Calculated properties

With r2SCAN on HSE06 geometries, we obtain for a Sn dopant on a Si site paired with a S dopant on an O site in α-quartz SiO$_2$ (+3 charge state, S = 1/2, symmetry close to C1) a net unpaired spin on all oxygen atoms combined of 0.38 electrons, a net unpaired spin on all sulfur atoms combined of 0.62 electrons, a net unpaired spin on all silicon atoms combined of 0.00 electrons and a net unpaired spin on all tin atoms combined of 0.00 electrons.